Calculated properties

According to r2SCAN, Ag4 Ba4 Pd9 (R3̄m) has a formation energy of -0.43 eV per atom.

At the r2SCAN level, malayaite (CaSnSiO₅) shows a formation energy of -2.75 eV per atom.